DFT results

According to HSE, GaInSe3 (space group Cc, monoclinic) has a minimum interatomic distance of 2.345 angstrom.